Calculated properties

formula; space group; method; total magnetic moment per atom [μB per atom]
Mg3MnTe4; No. 115; r²SCANh; 0.00
Ca6TiO8; No. 225; DFT (r2SCAN); 0.00
Sr2SiSe2S2; No. 40; r²SCAN+rVV10; 0.00
orthorhombic LaYO3; Pnma; r²SCANh; 0.00
Zn2SnGeSb4; No. 82; HSEsol; 0.00
Nb2Te2Se; C2/m; DFT (r2SCAN); 0.00
Mg2VO3; I4/mmm; r²SCAN+U; 0.00
Ba8Pt5; No. 38; DFT (r2SCAN); 0.00